## PdInSn (space group Ima2, no. 46)
DFT-r2SCAN results
formation energy: -0.38 eV/atom

## rutile germanium dioxide (space group P4<sub>2</sub>/mnm, no. 136)
DFT-r2SCAN results
formation energy: -1.82 eV/atom
observed: formation enthalpy = -580.2 kJ/mol (crII, 298.15 K)

## Ga<sub>3</sub>Al<sub>3</sub>P<sub>2</sub>As<sub>4</sub> (space group P3m1, no. 156)
PET-MAD-S 1.6 (machine-learned potential) results
formation energy: -0.54 eV/atom

## RbCuS (space group I4/mmm, no. 139)
DFT-HSE06 results
remark: doubtful: it includes the strain energy of another functional's geometry
formation energy: -0.85 eV/atom

## Mg<sub>2</sub>SeTe (space group P4/mmm, no. 123)
DFT-PBEsol results
formation energy: -0.99 eV/atom

## RuCu<sub>2</sub>Ti (space group F-43m, no. 216)
DFT-HSE06 results
formation energy: -0.13 eV/atom

## Ti<sub>3</sub>S<sub>2</sub>Se<sub>2</sub>Te<sub>2</sub> (space group P3m1, no. 156)
HSE06+D3(BJ) results
formation energy: -1.23 eV/atom

## MgScHf (space group I4mm, no. 107)
DFT-HSE06 results
formation energy: -0.02 eV/atom

## BaCaAg<sub>4</sub>Si<sub>4</sub> (space group Cmmm, no. 65)
rMS-RPBEl results
formation energy: -0.24 eV/atom

## CrPt<sub>5</sub> (space group P4/mmm, no. 123)
MACE-MPA-0 (machine-learned potential) results
formation energy: -0.13 eV/atom

## LaPdZnGe<sub>2</sub> (space group I-4m2, no. 119)
DFT-PBEsol results
formation energy: -0.76 eV/atom

## CaPt2Zn3 (space group P6/mmm)
DFT-r2SCAN results
formation energy: -0.70 eV/atom

## Ag<sub>3</sub>AlB<sub>8</sub> (space group P6/mmm, no. 191)
DFT-HSE06 results
formation energy: 0.36 eV/atom

## CuHg<sub>2</sub>InS<sub>4</sub> (space group Cm, no. 8)
DFT-r2SCAN results
formation energy: -0.42 eV/atom

## NaAgO<sub>2</sub> (space group C2/m, no. 12)
DFT-r2SCAN results
formation energy: -0.84 eV/atom

## Cs<sub>2</sub>NaRhCl<sub>6</sub> (space group Fm-3m, no. 225)
PET-MAD-S 1.6 (machine-learned potential) results
formation energy: -1.74 eV/atom